Calculated properties

compound	space group	case	theory	remark	result
Ba4Rh2AgAuN2	P4/mmm	P4/mmm order with 0% unlike pairs	r2SCAN+SOC	doubtful: it includes the strain energy of another functional's geometry	configurational energy (I4/mmm ordering taken as zero) -1.517 meV/atom
trigonal Ta$_{3}$Nb$_{2}$CN$_{4}$	P3m1	-	PBEsol+DMFT	-	max. long-lived d moment (PM state) 0.076 Bohr magnetons; largest instantaneous d-shell magnetic moment 1.621 Bohr magnetons; mass enhancement factor 1.035